Calculated properties

## Pt grain boundary diffusion along the Σ9 (221)[1-10] symmetric tilt boundary in fcc Cu
DFT-r2SCAN results
remark: this method missed its lab check; may depend on the cell's width
migration barrier of the Pt interstitial or interstitialcy (along [11-4]): 0.97 eV